[PBE] TiBiFe2O6 (space group R3, #146) (remark: doubtful: it includes the strain energy of another functional's geometry): E_f = -1.66 eV atom⁻¹
[HSE06] Hg2MgS2Se (space group I-4m2, #119): calculated band gap = 1.17 eV
[LDA] MgHg4Se2Te3 (space group I-4m2, #119) (remark: doubtful: it includes the strain energy of another functional's geometry): E_f = -0.35 eV atom⁻¹
[vdW-DF-C09] Sn2GeSiO8 (space group Pmmm, #47), +1.6% [100] uniaxial strain: calculated band gap = 0.55 eV
[r2SCAN] MgO (magnesium monoxide) (space group P4_2/mnm, #136): calculated smallest valence-to-conduction band gap at the same k-point = 4.134 eV [measured: MgO (magnesia, Fm-3m): band gap = 7.8 eV]
[r²SCAN+rVV10] YLuSi2O7 (space group C2/m, #12), -1% (100) biaxial strain: CBM effective mass = 0.50 mₑ
[HSE06@PBE] GeSi2O6 (space group C2): calculated smallest valence-to-conduction band gap at the same k-point = 6.666 eV
[PBE] SrGa2In2 (space group Imm2, #44), -0.8% (010) biaxial strain: calculated band gap = 0.00 eV